Computed values

We ran optB88-vdW//rev-vdW-DF2 on MoCl₄* → MoCl₃* + Cl* on Mo(111) (remark: this method puts whole depositions too far uphill) and found that its reaction energy (each species adsorbed separately) is -2.00 eV.

We ran rev-vdW-DF2//r2SCAN+rVV10 on the reaction C6H13S* + H2O → HexSH + OH* at a full inhibitor layer of hexanethiol (bound by HexSH → C6H13S* + ½ H2; 5.7 per nm²) on clean (0001) surface of ruthenium (1.57 nm² cell) (remark: r2SCAN+rVV10 missed its lab check on layers' densities and losses) and found that its reaction energy (from the separated reactants to the adsorbed products) is 0.88 eV, its reaction energy (from the separated reactants to the separated products) is 2.48 eV, its reaction energy (from the separated reactants to the separated products, with the surface annealed) is 2.21 eV and its desorption energy of the gaseous product is 1.60 eV.